Within LC-ωPBE-D3(BJ)/SMD//B3LYP-D4, cleavage of the Si–O bond in Si(CH3)(OH)2-OSiH3, a molecular model of low-k organosilicate glass, by the OH⁻ ion in water (3 further explicit waters, etchant at 1 mol/L, associative path) (remark: this method missed its lab check) is found to have an overall free-energy barrier ΔG‡ (25 °C, largest climb from the reactants or any earlier minimum) of 69.0 kJ/mol and a log10 of the Eyring rate constant per bond (s⁻¹) at 25 °C and 1 M etchant of 0.7. Within ωB97M-V/C-PCM//B3LYP-D4, the aqueous cleavage of the Si-O bond of SiF3-OAs(OH)2 (a cluster model of arsenic-doped oxide) by HF with H3O⁺ (3 further explicit waters, etchant at 1 mol/L, its parts already together, an alternative to the lowest path found, associative path) (remark: this method missed its lab check) is found to have an overall free-energy barrier ΔG‡ (25 °C, largest climb from the reactants or any earlier minimum) of 42.5 kJ/mol. Within LC-ωPBE-D3(BJ)/SMD//B3LYP-D4, HF2⁻-mediated Ge–O cleavage of Ge(OH)3-OSiH3, a cluster model of oxidized SiGe, in aqueous solution (3 further explicit waters, etchant at 1 mol/L, associative path) (remark: this method missed its lab check) is found to have an overall free-energy barrier ΔG‡ (25 °C, largest climb from the reactants or any earlier minimum) of 42.8 kJ/mol and a log10 of the Eyring rate constant per bond (s⁻¹) at 25 °C and 1 M etchant of 5.3. Within r2SCAN-D4/SMD//B3LYP-D4, aqueous-phase scission of the titanium–oxygen bond in Ti(OH)3-OTi(OH)3 (a molecular model for TiO2) by HBr (3 further explicit waters, etchant at 1 mol/L, its parts already together, a path on which the metal first binds the new group) (remark: this method missed its lab check; the metal has fewer neighbors than in many solids, so may react far more easily than its film; the metal may hold too few waters; ωB97M-V's barriers on metals are below measured ones; forms with a further bridge, which can be much lower, were left out) is found to have an overall free-energy barrier ΔG‡ (25 °C, largest climb from the reactants or any earlier minimum) of 57.9 kJ/mol and a log₁₀(k_TST/s⁻¹) per bond (25 °C, [preassociated etchant] = 1 M) of 2.6. the aqueous cleavage of the Si-O bond of Si(OH)F2-OSiH3 (a cluster model of SiO2) by two HF (3 further explicit waters, etchant at 1 mol/L, its parts already together, associative path) was studied in PBE0-D3(BJ)/SMD//B3LYP-D4 (remark: this method missed its lab check), where its overall free-energy barrier ΔG‡ (25 °C, largest climb from the reactants or any earlier minimum) equals 39.9 kJ/mol and its log₁₀(k_TST/s⁻¹) per bond (25 °C, [preassociated etchant] = 1 M) equals 5.8. water attack on the SiN_x model cluster Si(NHSiH3)2F-NHSiH3 in the aqueous phase with rupture of the Si–N bond (3 further explicit waters, in pure water, associative path) was studied in LC-ωPBE-D3(BJ)/SMD//B3LYP-D4 (remark: this method missed its lab check; ωB97M-V's Si-N barriers are far below those from measured etch rates), where its overall free-energy barrier ΔG‡ (25 °C, largest climb from the reactants or any earlier minimum) equals 66.9 kJ/mol and its log10 of the pseudo-first-order Eyring rate constant per bond in s⁻¹ at 25 °C in pure water equals 1.1. the wet-etch step in which aqueous NH2OH, reacting through its O, breaks the Ga-O bond of Ga(OH)2(H2O)-OGa(OH)2(H2O) (cluster model for Ga2O3) (3 further explicit waters, etchant at 1 mol/L, a path on which the metal first binds the new group) was studied in r2SCAN-D4/SMD//B3LYP-D4 (remark: this method missed its lab check; the metal has fewer neighbors than in many solids, so may react far more easily than its film; the metal may hold too few waters; ωB97M-V's barriers on metals are below measured ones; forms with a further bridge, which can be much lower, were left out), where its overall free-energy barrier ΔG‡ (25 °C, largest climb from the reactants or any earlier minimum) equals 27.6 kJ/mol and its log10 of the Eyring rate constant per bond (s⁻¹) at 25 °C and 1 M etchant equals 8.0. Si–C bond cleavage by H3PO4 in the low-k organosilicate cluster model Si(OSiH3)3-CH3 in aqueous solution (3 further explicit waters, etchant at 1 mol/L, an alternative to the lowest path found, associative path) was studied in ωB97M-V/SMD//B3LYP-D4 (remark: this method missed its lab check), where its overall free-energy barrier ΔG‡ (25 °C, largest climb from the reactants or any earlier minimum) equals 200.6 kJ/mol.